atomic C adsorbed on Ru/Si-terminated CsCl-type RuSi(110) precovered with 6.2 CO per nm², periodic surface cell of 0.97 square nanometres by rev-vdW-DF2 => nearest surface Si distance from adsorbate C 1.78 angstrom, nearest surface Ru distance from adsorbate C 2.20 angstrom
OH-terminated amorphous SiO2 (4.1 OH nm⁻²), band of the C-C stretch of CH bonded to two C and Hf (the lower in wavenumber of 2 such; one mode per cell) at the reacting site after the step O-H* + O-Hf(C5H5)(NMe2)2* → (O)2Hf(C5H5)(NMe2)* + HNMe2 (earlier: HfCp(NMe2)3 binds at O-H and loses NMe2 as HNMe2), slab model with a cell area of 1.5 nm² by DFT-PBEsol (remark: not checked against measurements; one small patch, and a learned potential made the glass; the product may have lower forms) => absolute IR intensity A per cell (E-field perpendicular to the surface) 5.9 km/mol